crystal & space group & system & functional & result \\
\hline
Na2HfBr6 & C2/m & - & DD-RSH-CAM+SOC & calculated smallest direct gap 5.754 eV \\
Te$_2$Se & R3m & +1.2% equibiaxial strain in (0001) & GW (G0W0@HSE06) & calculated smallest direct gap 0.935 eV \\
Pb$_3$ZnS$_3$Te & Pm & - & HSE06 & calculated smallest direct gap 1.900 eV; directional harmonic mean hole mass ⟨1/m$_h$*⟩⁻¹ 0.928 m_e \\
Zn4SSeTe2 & R3m & - & optB88-vdW & calculated smallest direct gap 0.349 eV \\